{"formula": "TiSi2", "sg": "Fddd", "case": "substitutional Pt impurity at the Si site (Pt_Si), with a the shortest axis and c the longest", "xc": "PBEsol + defect scattering theory", "remark": "not checked against measurements", "isotropic average of the dilute-limit defect resistivity per at.% [μΩ cm per at.%]": 33.2}
{"formula": "chlorinated (-111) surface of monoclinic HfO2, with 2.3 terminal and 6.9 bridging Cl per nm²", "case": "etch step *HfCl3 + *O + HF(g) + H2O(g) → *HfCl3-F + *O-H + H2O(g) (HF splitting its H-F bond over HfCl3 and O, with H2O as the proton's relay), 1.31 nm² cell", "xc": "rev-vdW-DF2//r2SCAN+rVV10", "remark": "not checked against measurements; a barrierless path may exist; a higher saddle may lie on the way; a lower path may exist; includes the strain of a crowded layer; the products lie above the transition state; the saddle covers only a later part of the step", "activation energy referenced to the starting configuration of the path [eV]": 1.05, "E_TS − E_separated reactants [eV]": 0.18}
{"formula": "O vacancy near the amorphous HfO2/amorphous InGaZn4O7 interface", "case": "5.4 Å into the amorphous HfO2 from interface 1, at a site bonded to 3 Hf", "xc": "hybrid DFT (HSE06)", "remark": "one site in one model; one charge is only metastable; the defect moves or rebonds away from this site; not converged with the cell's size; a lower structure may be missing; this method missed its lab check; includes rebonding", "vertical trap level E_T − E_V(a-InGaZn4O7) for charge +1 → +2 [eV]": 1.67, "ΔQ (+2/+1) [amu^½ Å]": 17.8}
{"formula": "the aqueous conversion of [Pb(NO3)(OH)(H2O)2] (roughly square pyramidal, singlet, ligand bound by 2 O) to [Pb(NO3)(OH)] (trigonal pyramidal, singlet, ligand bound by 2 O)", "case": "balanced by liquid water; ligand, in any protonation state: nitrate", "xc": "LC-ωPBE-D3(BJ)/SMD//B3LYP-D4 with no outer waters", "remark": "not checked against measurements", "standard-state Gibbs free energy change (25 °C) [kJ mol⁻¹]": -5.8}
{"formula": "Ag substituting for Ni at the Σ5 (310)[001] symmetric tilt grain boundary in CsCl-type NiAl", "case": "1.29 solute atoms per nm²", "xc": "LAK + Landauer transport", "remark": "the same calculation in r2SCAN missed its lab check on pure metals' clean boundaries; may not be converged", "change in specific resistance relative to the clean grain boundary [fΩ m²]": 0.048, "area-normalized resistance [fΩ m²]": 0.642, "mean electron reflectance [%]": 39.1, "G/A (Landauer) [×10¹⁵ S/m²]": 0.6081}
{"formula": "amorphous indium gallium oxide with an atomic In:Ga ratio of 2:1", "case": "O atom (bonded to 3 In and 1 Ga; 3.39 Å from the defect) at an O vacancy holding two H (charge 0; as two H on metals; the missing O was bonded to 4 In; nearest metals In at 2.1 Å, In at 2.2 Å, In at 2.6 Å, In at 2.6 Å and In at 3.5 Å)", "xc": "LAK on r2SCAN geometries", "remark": "such values missed their lab check; a learned potential made the glass", "C_Q(¹⁷O) [MHz]": 2.72}
{"formula": "[010]-tilt symmetric (103) grain boundary in WSi2 (C11b structure)", "xc": "LAK + Landauer transport", "remark": "the same calculation in r2SCAN missed its lab check on pure metals' clean boundaries; sensitive to the cell, as the crystal has few channels", "area-normalized resistance [fΩ m²]": 6.65, "mean electron reflectance [%]": 49.7, "G/A (Landauer) [×10¹⁵ S/m²]": 0.07480}
{"formula": "GaN", "case": "substitutional Ge impurity at the Ga site next to a H interstitial (Ge_Ga–H_i), net spin 1 μB at charge +1 and 0 μB at charge 0, in a metastable form at charge +1", "xc": "hybrid DFT (HSE06)", "remark": "one charge is never the lowest (negative U); the pair isn't bound at some charges; such barriers missed their lab check, and real ones can be far lower", "classical activation energy for electron capture at charge +1, from the CC diagram [eV]": 0.11, "Marcus barrier for electron capture in charge state +1 [eV]": 0.14, "classical barrier for hole capture at charge state 0 (configuration-coordinate diagram) [eV]": 0.04, "Marcus barrier for hole capture in charge state 0 [eV]": 0.01}
{"formula": "Ta(CH2)(CH3)2Cl2* dissociation into Ta(CH3)2Cl2* + CH2* on the nitrogen-terminated (10-11) surface of ε-TaN", "xc": "RPBE//rev-vdW-DF2", "forward activation barrier from the adsorbed reactant [eV]": 0.44}
{"formula": "anatase-structured TiO2–HfO2 ordered as a (100) superlattice", "case": "1 and 1 cation planes in turn, stress-free, space group P21/m, the ideal anatase cell's axes", "xc": "DFT (LDA)", "remark": "the same calculation in PBEsol on the r2SCAN+rVV10 structure missed its lab check", "electronic dielectric constant along a": 5.27, "ε_∞ (E ∥ b)": 5.33, "high-frequency relative permittivity parallel to the c axis": 4.94}
{"formula": "InGaZnO4 (amorphous, low density, 5.53 g/cm³)", "case": "In atom (neighbours O at 2.07, 2.09, 2.22, 2.32, 2.35 and 2.39 Å; nearest metal Ga at 2.91 Å; 3.73 Å from the defect) at interstitial H (charge 0; as H on metal; nearest metals Zn at 1.8 Å, Zn at 1.8 Å, Zn at 3.4 Å, Zn at 3.4 Å and Ga at 3.5 Å)", "xc": "DFT (r2SCAN)", "remark": "a learned potential made the glass; this form is never the stable one in HSE06", "atomic s spin population ρ_s in the PAW sphere [electrons]": -0.001, "n_p↑ − n_p↓ within the atomic PAW sphere [electrons]": -0.001, "l = 2 spin population in the atom's PAW augmentation sphere [electrons]": 0.000}
{"formula": "BaCu2As2", "sg": "I4/mmm", "case": "r2SCAN structure", "xc": "hybrid DFT (HSE06)", "ballistic-limit conductance per cross-sectional area, current crossing the (001) plane [×10¹⁵ S/m²]": 0.314, "ballistic-limit conductance per cross-sectional area, current crossing the (100) plane [×10¹⁵ S/m²]": 0.513, "ballistic-limit conductance per cross-sectional area, current crossing the (110) plane [×10¹⁵ S/m²]": 0.501, "ballistic-limit conductance per cross-sectional area, current crossing the (101) plane [×10¹⁵ S/m²]": 0.495, "ballistic-limit conductance per cross-sectional area, current crossing the (111) plane [×10¹⁵ S/m²]": 0.497}
{"formula": "Cl substituting for Si at the (112)[1-10] symmetric tilt grain boundary in C11b MoSi2", "case": "2.44 solute atoms per nm²", "xc": "PBEsol + Landauer transport", "remark": "the same calculation in r2SCAN missed its lab check on pure metals' clean boundaries; may not be converged; sensitive to the cell, as the crystal has few channels", "change in specific resistance relative to the clean grain boundary [fΩ m²]": 0.5, "area-normalized resistance [fΩ m²]": 14.2, "mean electron reflectance [%]": 67.2, "G/A (Landauer) [×10¹⁵ S/m²]": 0.04739}
{"formula": "gaseous HfO(OH)", "case": "name: hydroxooxohafnium", "xc": "r2SCAN-D4//ωB97X-D3(BJ)", "remark": "not checked against measurements", "vertical ionization energy [eV]": 7.44, "adiabatic ionization energy [eV]": 7.31, "vertical electron affinity [eV]": 1.27, "EA_ad [eV]": 1.29, "anion VDE [eV]": 1.38}
{"formula": "aqueous cleavage of the Zr-O bond of Zr(OH)3-OSi(OH)3 (a cluster model of a silicate of Zr) by water", "case": "3 further explicit waters, in pure water, hydrolysis", "xc": "LC-ωPBE-D3(BJ)/SMD//B3LYP-D4", "remark": "this method missed its lab check; the metal has fewer neighbors than in many solids, so may react far more easily than its film; the metal may hold too few waters; ωB97M-V's barriers on metals are below measured ones; forms with a further bridge, which can be much lower, were left out", "activation free energy at 25 °C (largest rise from the reactants or any earlier minimum) [kJ mol⁻¹]": 49.9, "log10 of the per-bond transition state theory rate in s⁻¹ at 25 °C in pure H2O": 4.0}
{"formula": "bromellite (BeO)", "case": "substitutional Si impurity at the O site (Si_O)", "xc": "hybrid DFT (HSE06)", "remark": "the host's gap may be too narrow", "(+1/0) charge transition level above the VBM [eV]": 4.84, "(+1/0) charge transition level below the CBM [eV]": 4.72, "(0/−1) charge transition level above the VBM [eV]": 5.72, "(0/−1) charge transition level below the CBM [eV]": 3.84, "(−1/−2) charge transition level above the VBM [eV]": 6.52, "(−1/−2) charge transition level below the CBM [eV]": 3.05}
{"formula": "the gas-phase ion-pair formation e⁻ + Nb(NtBu)F3 → NbF3⁻ + NtBu⁺ (rearranged) + e⁻", "xc": "PBE0-D3(BJ)//ωB97X-D3(BJ)", "remark": "not checked against measurements; a ground state's spin is unsure", "thermochemical threshold E_th(0 K) [eV]": 10.53}
{"formula": "Ta_Mo in free-standing monolayer 2H-MoS2 under 2% biaxial tensile strain", "xc": "rev-vdW-DF2", "remark": "such values missed their lab check", "(+1/0) charge transition level above the VBM [eV]": -0.27, "(+1/0) charge transition level below the CBM [eV]": 1.58, "Fermi-level position of the +1/0 charge-state transition, with the vacuum level as zero [eV]": -6.33, "(0/−1) charge transition level above the VBM [eV]": 0.48, "(0/−1) charge transition level below the CBM [eV]": 0.83, "Fermi-level position of the 0/-1 charge-state transition, with the vacuum level as zero [eV]": -5.58}
{"formula": "wurtzite Al0.83Sc0.17N with Gd on 8.33% of the cation sites", "case": "stress-free, one quasi-random Al36Sc8Gd4N48 cell", "xc": "r2SCAN+rVV10", "mean net Bader charge of Al [e]": 2.49, "mean net Bader charge of Gd [e]": 1.85, "mean net Bader charge of Sc [e]": 1.88, "mean net Bader charge of N [e]": -2.34}
{"formula": "ThCr2Si2-type BaRu2As2", "case": "r2SCAN structure", "xc": "DFT (PBEsol)", "ρλ along the a axis at constant λ [×10⁻¹⁶ Ω m²]": 24.2, "c-axis ρ₀λ figure of merit in the constant-mean-free-path approximation [×10⁻¹⁶ Ω m²]": 35.3, "resistivity × mean free path (constant MFP, based on direction-averaged conductivity) [×10⁻¹⁶ Ω m²]": 27.0}
{"formula": "the gas-phase dissociative ionization e⁻ + SiF2(SH) → SiF(SH)⁺ + F + 2 e⁻", "xc": "r2SCAN-D4//ωB97X-D3(BJ)", "remark": "not checked against measurements", "thermochemical threshold E_th(0 K) [eV]": 14.01}
{"formula": "Ta5Ge3", "sg": "I4/mcm", "case": "r2SCAN structure", "xc": "DFT (r2SCAN)", "ρλ along the a axis at constant λ [×10⁻¹⁶ Ω m²]": 29.5, "c-axis ρ₀λ figure of merit in the constant-mean-free-path approximation [×10⁻¹⁶ Ω m²]": 23.1, "resistivity × mean free path (constant MFP, based on direction-averaged conductivity) [×10⁻¹⁶ Ω m²]": 27.0}
{"formula": "gaseous C6H5Cl", "case": "name: chlorobenzene", "xc": "ωB97M-V//ωB97X-D3(BJ)", "remark": "the ion is at best metastable", "weight of C 2p AOs in the MO of the attached electron (strongly stretched anion) [%]": 49, "weight of Cl 3p AOs in the MO of the attached electron (strongly stretched anion) [%]": 31, "weight of C 2s AOs in the MO of the attached electron (strongly stretched anion) [%]": 12, "root-mean-square radius of the extra electron's orbital in the much stretched anion [Å]": 1.9}
{"formula": "free-standing ZrO2 slab (parent phase: monoclinic P21/c, orientation: (100), cation layers: 6)", "case": "with 1 × (O replaced by 2 Cl) on each face per 28 Å² cell", "xc": "r2SCAN+rVV10", "remark": "not checked against measurements", "mean bond distance from surface Cl to its 2 nearest-neighbor cations [Å]": 2.62, "Bader partial charge averaged over surface chlorine atoms bridging 2 cations [e]": -0.64, "mean bond distance from surface O to its 2 nearest-neighbor cations [Å]": 1.91, "Bader partial charge averaged over surface oxygen atoms bridging 2 cations [e]": -1.14, "mean bond distance from surface O to its 4 nearest-neighbor cations [Å]": 2.20, "Bader partial charge averaged over surface oxygen atoms bridging 4 cations [e]": -1.37}